DFT results

formula; space group; functional; remark; volume [Å³ per atom]
Cu3TaSSe3; R3m; PET-OMat-S+D3(BJ) (machine-learned potential); -; 21.1
In5PAsSb3; Imm2; PET-OMAD-S (machine-learned potential); -; 31.3
Si2Se; P21/m; rev-vdW-DF2; doubtful: it relaxed to a cell whose proportions differ from the given one's by over 8%; 22.9
Bi2Sn2Cu3Au; P3m1; PET-OMat-S (machine-learned potential); -; 21.7
InZnN; P4/nmm; PBEsol; -; 15.1
Y3Ni2Ag3; P-62m; SevenNet-0 (machine-learned potential); -; 20.5
Al2AgNi; P4/mmm; PBEsol; -; 13.8
VTa2Na9Te12; P3m1; r2SCAN; -; 32.0